Calculated properties

Compound; Space group; Theory; Real dielectric function ε1(633 nm); ε2 at 633 nm
tetragonal LaY5Al4; P4/mmm; r²SCAN; -3.2; 27